## parallel bilayer of GaSe-type AlSe on HfSe2 midway between AbC AbbA and AbC BccB stacking, stacking listed bottom to top, anions in uppercase, layers strained to a common in-plane lattice constant
r2SCAN+rVV10 results
remark: not checked against measurements
energy relative to AbC AbbA stacking: 18.59 meV per unit cell
vertical separation between the closest atomic planes of neighboring layers: 3.380 Å
potential step (top vacuum minus bottom vacuum): 71.0 mV